First-principles data

* clean tungsten (110) surface, inhibitor layer of 1-hexyne (bound by BuCCH → C6H9* + ½ H2), slab cell with a surface area of 1.48 nm²: RPBE//r2SCAN+rVV10 (remark: r2SCAN+rVV10 missed its lab check on layers' densities and losses) differential reaction energy per molecule between coverages of 0 and 0.7 nm⁻² -2.53 eV, differential reaction energy per molecule between coverages of 0.7 and 1.3 nm⁻² -2.59 eV, differential reaction energy per molecule between coverages of 1.3 and 2 nm⁻² -2.69 eV, differential reaction energy per molecule between coverages of 2 and 2.7 nm⁻² -3.07 eV, differential reaction energy per molecule between coverages of 2.7 and 3.4 nm⁻² -2.05 eV, differential reaction energy per molecule between coverages of 3.4 and 4 nm⁻² -1.58 eV
* hexagonal La2O3(0001) surface with a hydroxyl density of 10.0 OH/nm², inhibitor layer of (dimethylamino)trimethylsilane (bound by SiMe3(NMe2) + H* → SiC3H9* + C2H7N), slab cell with a surface area of 1.20 nm²: r2SCAN+rVV10 (remark: this method missed its lab check on layers' densities and losses; the slab has a lower form; this layer may not form) differential reaction energy per molecule between coverages of 0 and 0.8 nm⁻² -1.13 eV, differential reaction energy per molecule between coverages of 0.8 and 1.7 nm⁻² -1.17 eV, differential reaction energy per molecule between coverages of 1.7 and 2.5 nm⁻² -1.23 eV, differential reaction energy per molecule between coverages of 2.5 and 3.3 nm⁻² 0.05 eV
* bare Ru(0001), inhibitor layer of CF3COOH (bound by CF3COOH → C2O2F3* + ½ H2), 1.57 nm² cell: r2SCAN+rVV10 (remark: this method missed its lab check on layers' densities and losses) differential reaction energy per molecule between coverages of 4.4 and 5.1 nm⁻² -1.57 eV, differential reaction energy per molecule between coverages of 5.1 and 5.7 nm⁻² -1.62 eV, differential reaction energy per molecule between coverages of 5.7 and 6.3 nm⁻² -0.92 eV, differential reaction energy per molecule between coverages of 6.3 and 7 nm⁻² 0.60 eV
* bare Cu(100), ordered monolayer of the alkyne C20H38 (R-C≡CH → RCC* + ½ H2, R = octadecyl): rev-vdW-DF2 (remark: not checked against measurements; a small difference, which magnifies errors) ΔE_rxn per additional molecule for a coverage change from 3.94 to 4.51 nm⁻² (exothermic if negative) -1.8 eV, ΔE_rxn per additional molecule for a coverage change from 4.51 to 5.26 nm⁻² (exothermic if negative) -2.5 eV
* bare anatase TiO2(101), ordered monolayer of the amine C6H7N (R-NH2 → RNH2*, R = phenyl): BEEF-vdW on rev-vdW-DF2 geometries (remark: not checked against measurements; a small difference, which magnifies errors) ΔE_rxn per additional molecule for a coverage change from 2.58 to 3.45 nm⁻² (exothermic if negative) -0.9 eV, ΔE_rxn per additional molecule for a coverage change from 3.45 to 5.17 nm⁻² (exothermic if negative) 0.6 eV
* bare Co(0001) substrate, ordered monolayer of the sulfonic acid C12H26O3S (R-SO3H → RSO3* + ½ H2, R = dodecyl): BEEF-vdW on rev-vdW-DF2 geometries (remark: not checked against measurements; a small difference, which magnifies errors) ΔE_rxn per additional molecule for a coverage change from 3.17 to 3.81 nm⁻² (exothermic if negative) 0.2 eV, ΔE_rxn per additional molecule for a coverage change from 3.81 to 4.76 nm⁻² (exothermic if negative) -1.6 eV
* clean molybdenum (110) surface, inhibitor layer of ethanethiol (bound by EtSH → C2H5S* + ½ H2), slab cell with a surface area of 1.54 nm²: RPBE//r2SCAN+rVV10 (remark: r2SCAN+rVV10 missed its lab check on layers' densities and losses) differential reaction energy per molecule between coverages of 5.2 and 5.9 nm⁻² -0.59 eV, differential reaction energy per molecule between coverages of 5.9 and 6.5 nm⁻² 1.13 eV
* amorphous WO3 with 4.1 OH per nm² (a model of tungsten's native oxide), inhibitor layer of (dimethylamino)trimethylsilane (bound by SiMe3(NMe2) + H* → SiC3H9* + C2H7N), 1.46 nm² cell: HSE06-D3(BJ)//r2SCAN+rVV10 (remark: r2SCAN+rVV10 missed its lab check on layers' densities and losses; one patch of a glass that a learned potential made; sensitive to the site) differential reaction energy per molecule between coverages of 0 and 0.7 nm⁻² -1.36 eV, differential reaction energy per molecule between coverages of 0.7 and 1.4 nm⁻² -1.22 eV, differential reaction energy per molecule between coverages of 1.4 and 2 nm⁻² -1.14 eV, differential reaction energy per molecule between coverages of 2 and 2.7 nm⁻² -0.53 eV, differential reaction energy per molecule between coverages of 2.7 and 3.4 nm⁻² 0.88 eV
* bare monoclinic HfO2(-111) substrate, ordered monolayer of the phosphonic acid C12H11O3P (R-PO(OH)2 → RPO3H* + H*, R = biphenyl-4-yl, H* on a surface anion): r2SCAN+rVV10 on rev-vdW-DF2 geometries (remark: not checked against measurements; a small difference, which magnifies errors; at one density or more, a proton has passed between the heads, so the equation gives their average form) ΔE_rxn per additional molecule for a coverage change from 2.29 to 4.58 nm⁻² (exothermic if negative) -2.7 eV
* bare TiSi2 (C54) (001), inhibitor layer of acetylacetone (enol) (bound by Hacac → C5H7O2* + H*), slab cell with a surface area of 1.57 nm²: RPBE//r2SCAN+rVV10 (remark: r2SCAN+rVV10 missed its lab check on layers' densities and losses; the slab has a lower form) differential reaction energy per molecule between coverages of 0 and 0.6 nm⁻² -1.71 eV, differential reaction energy per molecule between coverages of 0.6 and 1.3 nm⁻² -1.16 eV, differential reaction energy per molecule between coverages of 1.3 and 1.9 nm⁻² -1.38 eV, differential reaction energy per molecule between coverages of 1.9 and 2.6 nm⁻² -0.69 eV, differential reaction energy per molecule between coverages of 2.6 and 3.2 nm⁻² 3.04 eV
* clean RuO2 (110) facet, inhibitor layer of aniline (bound by aniline → C6H6N* + H*), slab cell with a surface area of 1.18 nm²: r2SCAN+rVV10 (remark: this method missed its lab check on layers' densities and losses; another form of the layer is likelier) differential reaction energy per molecule between coverages of 0 and 0.9 nm⁻² -2.38 eV, differential reaction energy per molecule between coverages of 0.9 and 1.7 nm⁻² -2.32 eV, differential reaction energy per molecule between coverages of 1.7 and 2.6 nm⁻² -1.75 eV
* clean TiN (100) facet, inhibitor layer of (dimethylamino)trimethylsilane (bound by SiMe3(NMe2) → SiC5H14N* + ½ H2), slab cell with a surface area of 1.78 nm²: rev-vdW-DF2//r2SCAN+rVV10 (remark: r2SCAN+rVV10 missed its lab check on layers' densities and losses; its electronic state is in doubt; this layer may not form) differential reaction energy per molecule between coverages of 0 and 0.6 nm⁻² -0.67 eV, differential reaction energy per molecule between coverages of 0.6 and 1.1 nm⁻² -0.80 eV, differential reaction energy per molecule between coverages of 1.1 and 1.7 nm⁻² -0.67 eV, differential reaction energy per molecule between coverages of 1.7 and 2.2 nm⁻² -0.54 eV, differential reaction energy per molecule between coverages of 2.2 and 2.8 nm⁻² 1.70 eV
* bare wurtzite ZnO(10-10), ordered monolayer of the phosphonic acid C4H11O3P (R-PO(OH)2 → RPO3H* + H*, R = butyl, H* on a surface anion): rev-vdW-DF2 (remark: not checked against measurements; a small difference, which magnifies errors; at one density or more, a proton has passed between the heads, so the equation gives their average form) ΔE_rxn per additional molecule for a coverage change from 2.98 to 3.98 nm⁻² (exothermic if negative) -2.0 eV
* amorphous SiO2 bearing 4.1 fluorine atoms per square nanometer, inhibitor layer of aniline (bound by aniline + F* → C6H6N* + HF), slab cell with a surface area of 1.45 nm²: ωB97M-V//r2SCAN+rVV10 (remark: r2SCAN+rVV10 missed its lab check on layers' densities and losses; one patch of a glass that a learned potential made; the slab has a lower form; this layer may not form) differential reaction energy per molecule between coverages of 0 and 0.7 nm⁻² 0.50 eV, differential reaction energy per molecule between coverages of 0.7 and 1.4 nm⁻² 0.23 eV, differential reaction energy per molecule between coverages of 1.4 and 2.1 nm⁻² 0.39 eV, differential reaction energy per molecule between coverages of 2.1 and 2.8 nm⁻² 0.44 eV
* a-Si3N4 with 4.3 NH2/nm² and 4.3 NH/nm², inhibitor layer of hexafluoroacetylacetone (enol) (bound by Hhfac + NH2* → C5HO2F6* + NH3), slab cell with a surface area of 1.16 nm²: HSE06-D3(BJ)//r2SCAN+rVV10 (remark: r2SCAN+rVV10 missed its lab check on layers' densities and losses; one patch of a glass that a learned potential made; the slab has a lower form) differential reaction energy per molecule between coverages of 0 and 0.9 nm⁻² -0.65 eV, differential reaction energy per molecule between coverages of 0.9 and 1.7 nm⁻² -0.50 eV, differential reaction energy per molecule between coverages of 1.7 and 2.6 nm⁻² 0.48 eV
* native oxide of molybdenum, modeled as amorphous MoO3 with 4.1 OH per nm², inhibitor layer of acetic acid (bound by AcOH + OH* → C2H3O2* + H2O), slab cell with a surface area of 1.46 nm²: optB88-vdW//r2SCAN+rVV10 (remark: r2SCAN+rVV10 missed its lab check on layers' densities and losses; one patch of a glass that a learned potential made) differential reaction energy per molecule between coverages of 0 and 0.7 nm⁻² -0.16 eV, differential reaction energy per molecule between coverages of 0.7 and 1.4 nm⁻² -0.23 eV, differential reaction energy per molecule between coverages of 1.4 and 2 nm⁻² 0.42 eV, differential reaction energy per molecule between coverages of 2 and 2.7 nm⁻² 0.30 eV, differential reaction energy per molecule between coverages of 2.7 and 3.4 nm⁻² -0.26 eV
* amorphous Al2O3 with 7.2×10¹⁴ OH/cm², inhibitor layer of benzenethiol (bound by PhSH + OH* → C6H5S* + H2O), slab cell with a surface area of 1.11 nm²: r2SCAN+rVV10 (remark: this method missed its lab check on layers' densities and losses; one patch of a glass that a learned potential made; the full layer is unfavourable at 200 °C and 100 Pa; the slab has a lower form) differential reaction energy per molecule between coverages of 1.8 and 2.7 nm⁻² 0.33 eV, differential reaction energy per molecule between coverages of 2.7 and 3.6 nm⁻² 0.41 eV
* bare monoclinic ZrO2(-111) substrate, ordered monolayer of the alcohol C18H38O (R-OH → RO* + H*, R = octadecyl, H* on a surface anion): rev-vdW-DF2 (remark: not checked against measurements; a small difference, which magnifies errors; at one density or more, protons moved, so the layer isn't quite the equation's product) ΔE_rxn per additional molecule for a coverage change from 2.25 to 4.51 nm⁻² (exothermic if negative) -2.6 eV
* unfunctionalized Cu2O(111), ordered monolayer of the amine C8H19N (R-NH2 → RNH2*, R = octyl): BEEF-vdW on rev-vdW-DF2 geometries (remark: not checked against measurements; a non-stoichiometric surface may be more stable; a small difference, which magnifies errors; at one density or more, not every molecule is bonded to the surface; at one density or more, includes a rearrangement of the surface) ΔE_rxn per additional molecule for a coverage change from 3.23 to 4.84 nm⁻² (exothermic if negative) -0.6 eV
* bare Ir(111) substrate, ordered monolayer of the thiol C12H26S (R-SH → RS* + ½ H2, R = dodecyl): r2SCAN+rVV10 on rev-vdW-DF2 geometries (remark: not checked against measurements; a thicker slab probably binds a little more strongly; a small difference, which magnifies errors) ΔE_rxn per additional molecule for a coverage change from 3.93 to 4.49 nm⁻² (exothermic if negative) -2.6 eV, ΔE_rxn per additional molecule for a coverage change from 4.49 to 5.24 nm⁻² (exothermic if negative) -1.2 eV